DFT results

crystal & space group & case & theory & remark & result \\
\hline
barium palladium silicide BaPdSi & P213 & (001) slab, thickness t = 10.0 Å & MACE-MPA-0 (machine-learned potential) & - & E_surf 0.79 J/m2 \\
Fe & - & (0001) thin film, thickness t ≈ 8 Å & LDA & - & magnetic moment 0.30 Bohr magnetons per atom \\
strontium calcium lead telluride SrCa2PbTe4 & P2/m & point defect Sr(i)⁰, 32 atoms per supercell & HSE06 & - & computed largest eigenvalue gap in the neighborhood of the Fermi level 1.165 eV; computed energy gap between occupied and unoccupied states 1.165 eV \\
ordered AlP0.5Sb0.5 & Cm & point defect As(Sb) (site 1 of 3), 5.56% As substitution & LDA & - & computed largest eigenvalue gap in the neighborhood of the Fermi level 0.764 eV; computed energy gap between occupied and unoccupied states 0.764 eV \\
indium gallium arsenide In4Ga3As7 & P1 & point defect V(In)⁰ (site 4 of 4), pure-element reservoirs, 28-atom supercell & MACE-MPA-0 (machine-learned potential) & - & defect formation enthalpy ΔH_f 1.87 eV \\
eta-TiNi3(0001) surface & P63/mmc & thickness t = 6.2 Å & LDA & - & computed band gap 0.00 eV \\
CoPt4Ni & P4/mmm & - & PET-OMat-S (machine-learned potential) & - & minimum optical phonon frequency ω_min at the Γ point (imaginary modes negative) 60.53 cm^-1 \\
intermetallic Pt2Cu(0001) surface & P63/mmc & thickness t = 13.2 Å & HSE06 & doubtful & DOS within ~0.2 eV of E_F 0.608 states/eV per atom \\
rubidium magnesium manganese chloride RbMgMnCl6 & C2 & (100) slab, thickness t = 6.5 Å & r2SCAN+rVV10 & - & magnetic moment 0.44 Bohr magnetons per atom \\
thallium tin chloride TlSnCl3 & R3c & point defect Ga(Sn), sublattice concentration 1/6 & optPBE-vdW & doubtful: the moment doesn't fit the electron count, so bands are partly filled on this k-mesh & total magnetic moment per cell 0.556 μB; maximum spin magnetic moment on a single atom 0.184 μB \\
intermetallic Ir5In2Sn5 & I4mm & point defect V(Sn)⁰ (site 1 of 2), 36 atoms per supercell & MS-B86bl & doubtful: the average over energy may be far from the value at the Fermi level itself, and can even change the other way & DOS within ~0.4 eV of E_F 0.411 states/eV per atom \\
CdGa2O4 & P-42m & neutral Cd vacancy, 28-atom cell & HSE06 & - & computed energy gap between occupied and unoccupied states 2.047 eV; total magnetic moment per cell 2 μB; maximum spin magnetic moment on a single atom 0.429 μB \\
HfZrVS6 & R3 & neutral Hf vacancy, 36-atom cell, from the pure elements & rVV10 & - & defect formation enthalpy ΔH_f 5.68 eV \\
CsAsH & C2/m & - & r2SCAN & - & CBM effective mass 0.47 m0 \\
hafnium tin sulfide HfSnS4 & Imma & point defect In(Hf), sublattice concentration 1/4 & MS2 & doubtful: it includes the strain energy of another functional's geometry & substitution energy E_sub 4.20 eV \\
HfSSe & P21/m & 2D form, layer count 2 & HSE06+D3(BJ) & - & CBM depth below vacuum 4.89 eV \\
copper zinc oxide Cu2ZnO3 & Pmmn & (100) slab, thickness t = 5.9 Å & vdW-DF3-opt2 & - & DOS within ~0.2 eV of E_F 0.759 states/eV per atom \\
intermetallic Sc4Ir3(0001) surface & R-3m & thickness t = 14.6 Å & r2SCAN & - & average nearest-neighbor distance 2.718 Å; film thickness (nucleus to nucleus) 12.77 Å; separation of the closest pair of atoms 2.681 Å \\
AgPS(100) surface & Pnma & thickness t = 5.9 Å & r2SCAN+rVV10 & doubtful: it includes the strain energy of another functional's geometry & E_surf 0.39 J/m2 \\
CaLaAl2Si2 & C2/m & - & HISS & - & volume per atom 22.6 A^3/atom \\
Sr2FePbO6 & P21/c & neutral Fe-on-Pb antisite, 40-atom cell & r2SCAN & not the ground state & mean radial shift ⟨Δr⟩ of the defect's first neighbours (negative if inward) -0.272 Å; largest displacement magnitude among host-lattice atoms 0.384 Å \\
europium iridium aluminum silicide EuIrAl4Si2 & P4/mmm & point defect Mn(Ir), sublattice concentration 1/4 & PBEsol & - & spin polarisation in the vicinity of the Fermi level 57.06 %; maximum spin magnetic moment on a single atom 6.728 μB \\
intermetallic Pd3Al & Pm-3m & - & MACE-MPA-0 (machine-learned potential) & - & aggregate compressional wave velocity V_P 4.825 km s⁻¹; v_t (polycrystal) 2.415 km s⁻¹; elastic-constant Debye temperature T_D 326.7 K \\
MgAuZn2 & I4/mmm & - & PET-MAD-S 1.6 (machine-learned potential) & - & elastic constant C44 26.94 GPa; VRH Poisson's ratio 0.370; aggregate compressional wave velocity V_P 3.455 km s⁻¹; v_t (polycrystal) 1.569 km s⁻¹; elastic-constant Debye temperature T_D 209.8 K \\
MgY2HfO6 & P21/c & F substituting for O (site 3 of 3), 1 in 24 & SevenNet-0+D3(BJ) (machine-learned potential) & - & substitution energy E_sub 1.26 eV \\
gadolinium oxide GdO2 & C2/m & (010) slab, thickness t = 7.8 Å & rMS-RPBEl & doubtful: it includes the strain energy of another functional's geometry & E_surf 0.98 J/m2 \\
delafossite AgInO2 & R-3m & Y substituting for In, 1 in 7 & r2SCAN & - & substitution energy E_sub -4.69 eV \\
gallium selenide Ga2Se3 & C2/m & 2D form, 1L & LDA & - & harmonic average of the effective mass of holes over crystal directions 0.355 m0 \\
GeSb4STe6 & P-3m1 & point defect Hg(Sb) (next to 6 Te), sublattice concentration 1/16 & LDA & doubtful: it includes the strain energy of another functional's geometry & substitution energy E_sub 0.34 eV \\
Ba5SrS3I6 & Cm & - & rVV10 & - & volume per atom 41.4 A^3/atom \\
titanium rhodium arsenide TiRhAs & P-62m & (10-10) slab, thickness t = 22.3 Å & r2SCAN+SOC & - & DOS within ~0.2 eV of E_F 0.617 states/eV per atom \\
Ti6Ta2Mo & P-3 & (0001) surface, 8.4 Å film & PBEsol & - & E_surf 2.27 J/m2 \\